First-principles data

With LDA+U, we obtain for MgV2O6 (magnesium vanadium oxide) (C2/m) a calculated smallest valence-to-conduction band gap at the same k-point of 3.037 eV.